Computed values

compound; system; theory; result
clean strained-Si (001) surface (2×1, −3.0% in-plane strain); "reaction Ge2H6(g) → GeH3* + GeH3* (dissociative adsorption; the two halves go to facing atoms of two dimer rows) at whichever two nearby dimer atoms give the lowest path (bare Si and bare Si), 2.22 nm² slab cell"; r2SCAN+rVV10; "difference in zero-point energy between the transition state and the adsorbed state 0.01 eV; ZPE(TS) − ZPE(separated reactants) 0.01 eV; ZPE contribution to the adsorption energy of the precursor state before reaction 0.00 eV"
α-cristobalite SiO2(101) with 4.9 Si-H per nm²; etch step (*O)3SiH + HF(g) + HF(g) → (*O)2SiHF + *OH + HF(g) (HF breaking the Si-O back bond, with a second HF as the proton's relay), periodic slab with a lateral area of 1.63 nm²; r2SCAN+rVV10; "change in zero-point energy from the adsorbed reactant to the transition state -0.07 eV; ΔZPE (separated reactants → TS) 0.09 eV; zero-point energy correction to the co-adsorption energy of the two reactant molecules 0.15 eV; zero-point contribution to ΔE_rxn from separated reactants to separated products 0.10 eV"